{"formula": "Ti₃Ge", "sg": "Cmcm", "xc": "HSE", "cell volume per atom [Å^3/atom]": 15.9}
{"formula": "HfKO₃", "sg": "C2/m", "case": "neutral V_K defect, 40-atom supercell", "xc": "r²SCAN", "avg. 1NN radial relaxation around the defect (+ outward, − inward) [Å]": -0.004, "maximum host-atom displacement Δr_max [Å]": 0.324}